Calculated properties

Calculations on an In atom (bonded to 6 O; 3.85 Å from the defect) at an O vacancy holding one H (charge +1; as H on metal; the missing O was bonded to 1 In and 2 Zn; nearest metals Zn at 1.8 Å, In at 2.1 Å, Zn at 2.4 Å, Zn at 3.4 Å and Zn at 3.5 Å) in amorphous In-Zn oxide (In:Zn = 1:1) with LAK on r2SCAN geometries (remark: such values missed their lab check, which had only other elements; a learned potential made the glass; the structure isn't a minimum in HSE06) yield a ¹¹⁵In C_Q of -190 MHz. Calculations on an In atom (neighbours O at 2.05, 2.11, 2.11, 2.12 and 2.47 Å; nearest metal Ga at 3.35 Å; 2.91 Å from the defect) at interstitial H (charge +1; as a hydroxyl; nearest metals Ga at 2.4 Å, In at 2.6 Å, In at 2.7 Å, In at 2.9 Å and In at 3.1 Å) in In-Ga-O in the amorphous phase (In:Ga at. ratio 3:1) with LAK on r2SCAN geometries (remark: such values missed their lab check, which had only other elements; a learned potential made the glass) yield a ¹¹⁵In C_Q of 227 MHz and a quadrupole asymmetry parameter η of 0.68. With HSE06 on r2SCAN geometries, we obtain for an In atom (bonded to 6 O; 3.64 Å from the defect) at an O vacancy with one H 3.4 Å away (charge -1; as H on metal; the missing O was bonded to 3 In and 1 Ga; the metals nearest to the vacant site are In at 1.5 Å, In at 2.0 Å, Ga at 2.2 Å, In at 3.3 Å and Ga at 3.6 Å) in In-Ga-O in the amorphous phase (In:Ga at. ratio 1:1) (remark: such values missed their lab check, which had only other elements; a learned potential made the glass; metals trap two of the electrons, and in HSE06 such forms are almost never as stable as charge +1) a ¹¹⁵In C_Q of -76 MHz. With DFT (r2SCAN), we obtain for an In atom (bonded to 6 O; 3.70 Å from the defect) at an O vacancy holding one H (charge +1; as H on metal; the missing O was bonded to 4 In; nearest metals In at 2.3 Å, In at 2.4 Å, In at 2.5 Å, In at 2.6 Å and In at 3.5 Å) in amorphous In2O3 (remark: such values missed their lab check, which had only other elements; a learned potential made the glass) a ¹¹⁵In C_Q of -200 MHz and a quadrupole asymmetry parameter η of 0.43. Calculations on an In atom (bonded to 6 O; 3.60 Å from the defect) at interstitial H (charge -1; as a hydroxyl; nearest metals Zn at 2.3 Å, Zn at 2.4 Å, Zn at 2.7 Å, In at 2.7 Å and In at 3.0 Å) in In-Zn-O in the amorphous phase (In:Zn at. ratio 2:1) with LAK on r2SCAN geometries (remark: such values missed their lab check, which had only other elements; a learned potential made the glass; it may ionize in a larger cell; metals trap two of the electrons, and in HSE06 such forms are almost never as stable as charge +1) yield a ¹¹⁵In C_Q of 212 MHz. With HSE06 on r2SCAN geometries, we obtain for an In atom (bonded to 5 O; 3.31 Å from the defect) at an O vacancy (charge +2; the missing O was bonded to 1 In and 3 Zn; nearest metals Zn at 2.0 Å, Zn at 2.2 Å, Zn at 2.5 Å, In at 2.6 Å and In at 3.3 Å) in In-Zn-O in the amorphous phase (In:Zn at. ratio 1:5) (remark: such values missed their lab check, which had only other elements; a learned potential made the glass) a ¹¹⁵In C_Q of -161 MHz. With DFT (r2SCAN), we obtain for an In atom (bonded to 6 O; to 5 O without the defect; 2.56 Å from the defect) at interstitial H (charge -1; as a hydroxyl; nearest metals In at 2.5 Å, In at 2.6 Å, In at 2.7 Å, Ga at 2.8 Å and Ga at 3.1 Å) in In-Ga-O in the amorphous phase (In:Ga at. ratio 2:1) (remark: such values missed their lab check, which had only other elements; a learned potential made the glass; metals trap two of the electrons, and in HSE06 such forms are almost never as stable as charge +1; includes a lasting rearrangement of the glass; the sign means little, as η is near 1) a ¹¹⁵In C_Q of -306 MHz and a quadrupole asymmetry parameter η of 0.95. With r2SCAN with semicore states, we obtain for an In atom (bonded to 6 O at 2.11 to 2.23 Å) in a-In–Ga–Zn–O with cation ratio In:Ga:Zn = 2:1:1 (defect-free, quenched sample 8) (remark: such values missed their lab check, which had only other elements; a learned potential made the glass; the sign means little, as η is near 1) a ¹¹⁵In C_Q of -156 MHz. Calculations on an In atom (bonded to 6 O; 3.52 Å from the defect) at an O vacancy with one H 2.7 Å away (charge -1; as H on metal; the missing O was bonded to 4 In; the metals nearest to the vacant site are In at 1.9 Å, In at 2.3 Å, In at 2.6 Å, In at 2.7 Å and In at 2.8 Å) in amorphous In-Ga-Zn oxide (In:Ga:Zn = 3:1:1) with DFT (r2SCAN) (remark: such values missed their lab check, which had only other elements; a learned potential made the glass; it may ionize in a larger cell; metals trap two of the electrons, and in HSE06 such forms are almost never as stable as charge +1) yield a ¹¹⁵In C_Q of 367 MHz and a quadrupole asymmetry parameter η of 0.67. Calculations on an In atom (bonded to 5 O; to 4 O without the defect; 2.84 Å from the defect) at interstitial H (charge +1; as a hydroxyl; nearest metals Ga at 2.5 Å, In at 2.6 Å, In at 2.8 Å, In at 2.8 Å and In at 3.1 Å) in a-In–Ga–Zn–O with cation ratio In:Ga:Zn = 2:3:1 with DFT (r2SCAN) (remark: such values missed their lab check, which had only other elements; a learned potential made the glass; the sign means little, as η is near 1) yield a ¹¹⁵In C_Q of -249 MHz and a quadrupole asymmetry parameter η of 0.98. With HSE06 on r2SCAN geometries, we obtain for an In atom (bonded to 6 O; 3.07 Å from the defect) at an O vacancy holding one H (charge -1; as H on metal; the missing O was bonded to 3 In; nearest metals In at 1.4 Å, In at 2.2 Å, In at 2.6 Å, In at 3.6 Å and Ga at 3.8 Å) in a-In–Ga–Zn–O with cation ratio In:Ga:Zn = 4:1:1 (remark: such values missed their lab check, which had only other elements; a learned potential made the glass; metals trap two of the electrons, and in HSE06 such forms are almost never as stable as charge +1; includes a lasting rearrangement of the glass) a ¹¹⁵In C_Q of 250 MHz. Calculations on an In atom (bonded to 5 O; 3.26 Å from the defect) at interstitial H (charge -1; as H on metal; nearest metals In at 1.7 Å, In at 2.5 Å, In at 3.1 Å, In at 3.3 Å and In at 3.4 Å) in amorphous In-Zn oxide (In:Zn = 5:1) with LAK on r2SCAN geometries (remark: such values missed their lab check, which had only other elements; a learned potential made the glass; usually not the lowest form at this charge; includes a lasting rearrangement of the glass) yield a ¹¹⁵In C_Q of -203 MHz.